DFT results

TeS₇Cl₂ in Pnma by r2SCAN+rVV10 => splitting of the top two valence bands 0.00 eV
Bi₃KO₄Cl₂ in Cmcm by DFT-r2SCAN => splitting of the top two valence bands 0.00 eV
C₆H₁₀O₃ in P3₂ by r2SCAN+rVV10 => splitting of the top two valence bands 0.03 eV
ordered Ga₀.₅Al₀.₅PO₄ in C2 by DFT-r2SCAN => splitting of the top two valence bands 0.11 eV
TaBiRa₂O₆ in R-3 by DFT-r2SCAN => splitting of the top two valence bands 1.50 eV
Al₂Mg₃Se₆ in R3 by r2SCAN+rVV10 => splitting of the top two valence bands 0.33 eV
CsBr₂F₇ in P2₁/c by DFT-r2SCAN => splitting of the top two valence bands 0.00 eV
C₁₂H₁₄O₄S in P2₁ by r2SCAN+rVV10 => splitting of the top two valence bands 0.00 eV
SrNaAsO₄ in Pnma by DFT-r2SCAN => splitting of the top two valence bands 0.00 eV
Ca₃Rb₄Cl₁₀ in I4/mmm by r2SCAN+rVV10 => splitting of the top two valence bands 0.00 eV
CuAl(SO4)2 in C2/m by DFT-r2SCAN => splitting of the top two valence bands 0.19 eV
Zn₂Sr₂Sb₂O in P6₃/mmc by DFT-r2SCAN => splitting of the top two valence bands 0.00 eV
ReO₃Cl in P2₁/c by r2SCAN+rVV10 => splitting of the top two valence bands 0.00 eV
C₁₅H₂₂O₃ in P1 by r2SCAN+rVV10 => splitting of the top two valence bands 0.20 eV
CuBSe2 in Pna21 by DFT-r2SCAN => splitting of the top two valence bands 0.11 eV
Na₄MgS₆C₆N₆ in P-31c by DFT-r2SCAN => splitting of the top two valence bands 0.00 eV
Rb₂CsSb₂Br₉ in P-3m1 by r2SCAN+rVV10 => splitting of the top two valence bands 1.35 eV
KTl2PaBr8 in P2/m by r2SCAN+rVV10 => splitting of the top two valence bands 0.37 eV
RbAsPo₂ in R-3m by r2SCAN+rVV10 => splitting of the top two valence bands 0.01 eV
InAl3P4 in P-43m by DFT-r2SCAN => splitting of the top two valence bands 0.00 eV
Al2CS in I-42d by DFT-r2SCAN => splitting of the top two valence bands 0.00 eV
PmLiSe₂ in R-3m by DFT-r2SCAN => splitting of the top two valence bands 0.14 eV
Al₂O₃ in Pnnm by DFT-r2SCAN => splitting of the top two valence bands 0.00 eV
ThSrLi₂Se₄ in P2/m by r2SCAN+rVV10 => splitting of the top two valence bands 0.23 eV
KPrF4 in Pnma by DFT-r2SCAN => splitting of the top two valence bands 0.00 eV
CuSe₃Br in Pmna by DFT-r2SCAN => splitting of the top two valence bands 0.00 eV
La₂CaSe₄ in P2/m by r2SCAN+rVV10 => splitting of the top two valence bands 0.06 eV
NaCaBr2Cl in Cmcm by r2SCAN+rVV10 => splitting of the top two valence bands 0.17 eV
HgAg₂GeTeS₃ in Cm by r2SCAN+rVV10 => splitting of the top two valence bands 0.34 eV
In₄Ba₅Sb₆ in Pmmn by r2SCAN+rVV10 => splitting of the top two valence bands 0.34 eV
Ag₂BaSiSe₃S in P1 by r2SCAN+rVV10 => splitting of the top two valence bands 1.50 eV
GeSb4S7 in P21/m by r2SCAN+rVV10 => splitting of the top two valence bands 0.05 eV